1. amorphous-phase InGaZnO4, Ga atom (bonded to 5 O; 3.78 Å from the defect) at an O vacancy (charge +2; the missing O was bonded to 2 In and 1 Zn; nearest metals Zn at 2.1 Å, In at 2.2 Å, In at 2.4 Å, Ga at 3.1 Å and Ga at 3.4 Å): r²SCAN (remark: not checked against measurements; a learned potential made the glass; without the cell's charged background, about 0.2 eV higher per unit of positive charge; with the core hole its sign may differ) initial-state Ga 1s binding-energy shift (relative to its element's mean in the defect-free film) 0.02 eV, initial-state Ga 1s binding-energy shift (relative to the same atom without the defect) 0.14 eV